DFT results

GeBiSbTe₄, isolated sheet
functional: PBEsol
formation energy per atom: -0.1 eV per atom